| crystal | symmetry | system | method | remark | energy of formation [eV per atom] |
|---|---|---|---|---|---|
| BaSrZrTiO₆ | P4₂/m | - | PBE | doubtful: it includes the strain energy of another functional's geometry | -3.2 |
| InB6P2Sb5 | R3m | - | PBEsol | - | 0.3 |
| PdCo₂Si₆ | Immm | - | PBEsol | - | -0.5 |
| Al₅Co₂MnPtNi | Pm | - | PET-OMat-S (machine-learned potential) | - | -0.6 |
| Pb₃HfTi₂O₉ | P4mm | - | PBE | doubtful: it includes the strain energy of another functional's geometry | -2.4 |
| Pb2HfTiO6 | P4mm | - | PBE | doubtful: it includes the strain energy of another functional's geometry | -2.5 |
| ZnSnO₂ | Imma | - | PBE+D3(BJ) | - | -1.2 |
| CrMoB₈ | C2/m | - | PBEsol | - | -0.3 |
| NaLaTi₂O₆ | P4/mmm | - | PBE | doubtful: it includes the strain energy of another functional's geometry | -3.0 |
| Ti₅Nb | Pmmm | - | PET-MAD-S 1.6 (machine-learned potential) | doubtful: it relaxed to a cell whose proportions differ from the given one's by over 8% | 0.1 |
| BaSrZr₂O₆ | Amm2 | - | r2SCAN | doubtful: it includes the strain energy of another functional's geometry | -3.6 |
| Ga₂AlAs₃ | Cm | 50% unlike-species pairs, Cm ordering | PBE | - | -0.4 |
| WSnSe4 | P3m1 | - | r2SCAN+rVV10 | - | -0.3 |
| Hf₂ZrSiO₈ | Pmm2 | - | rSCAN | doubtful: it includes the strain energy of another functional's geometry | -3.3 |
| HfWTa₂Si₄ | Pm | - | revTPSS | doubtful: it includes the strain energy of another functional's geometry | -0.5 |
| TaNb₂WC₂ | P3m1 | 10% unlike-species pairs, P3m1 ordering | PBE | - | -0.5 |